magnesium cadmium oxide MgCd2O3 [Immm] | r²SCAN | B0: 150 GPa
BeGa2Si2O8 [I41/acd] | r²SCAN | shear modulus of elasticity: 116 GPa | Young's modulus: 294 GPa
lutetium molybdenum oxide Lu2MoO6 [C2/c] | HSE | calculated minimum direct band gap: 3.19 eV
P2SSeSi2Ti [Pnma] | r²SCAN | D_calc: 3.15 g/cm^3 | decomposition energy (negative if stable): 402 meV per atom | atomization energy per atom: 4.06 eV atom⁻¹ | D(EF): 0.22 per eV per atom